{"compound": "CrB-type ScSi", "space_group": "Cmcm", "method": "optB88-vdW//rev-vdW-DF2", "ΔHf(298 K), harmonic approximation [eV per atom]": -0.817}
{"compound": "non-crystalline In–Ga–Zn oxide with [In]:[Ga]:[Zn] = 2:1:2", "system": "28 Zn atoms, quenched structure 4, no defects", "method": "r²SCAN with semicore states", "remark": "such values missed their lab check; a learned potential made the glass", "mean absolute ⁶⁷Zn quadrupolar coupling constant C_Q over all sites [MHz]": 22.3, "⟨abs(C_Q)⟩ of ⁶⁷Zn over the 22 sites with 4 Zn–O bonds each [MHz]": 22.6, "⟨abs(C_Q)⟩ of ⁶⁷Zn over the 5 sites with 5 Zn–O bonds each [MHz]": 20.1}